1. Ti3W4, (0001) film, about 13 Å thick ({111} on the underlying cubic axes): MS-PBEl work function Φ 4.47 eV
2. monoclinic SrPb2Te3 in C2/m, In_Pb, 1 in 10: mBEEF (remark: doubtful: it includes the strain energy of another functional's geometry) ΔE_sub 0.69 eV
3. Sc6Cd5Si in Cmmm: HSE average DOS within approximately ±0.4 eV of the Fermi level 0.544 states/eV per atom
4. cubic NbFe2In in Fm-3m, neutral In_Nb, 32-atom cell: HSEsol average DOS within approximately ±0.4 eV of the Fermi level 0.336 states/eV per atom